gas-phase dissociative electron attachment e⁻ + HfI(NMe2)2 → HfI(NMe2) + NMe2⁻ / r2SCAN-D4//ωB97X-D3(BJ) (remark: not checked against measurements) / reaction threshold energy from thermochemistry at 0 K: 3.62 eV
gas-phase ion-pair formation e⁻ + PtMe(cod) → Pt(cod)⁺ + CH3⁻ + e⁻, cod: 1,5-cyclooctadiene / ωB97M-V//ωB97X-D3(BJ) (remark: not checked against measurements) / reaction threshold energy from thermochemistry at 0 K: 8.54 eV
gas-phase dissociative electron attachment e⁻ + TiCp(OH)3 → Ti(OH)3 + Cp⁻ / B2GP-PLYP-D3(BJ)//ωB97X-D3(BJ) (remark: not checked against measurements) / reaction threshold energy from thermochemistry at 0 K: 1.27 eV
gas-phase dissociative ionization e⁻ + c-C4H2F4 → C4H2F3⁺ (SMILES F[C]1C=CC1(F)F) + F + 2 e⁻, parent molecule: 3,3,4,4-tetrafluorocyclobutene / r2SCAN-D4//ωB97X-D3(BJ) / reaction threshold energy from thermochemistry at 0 K: 12.71 eV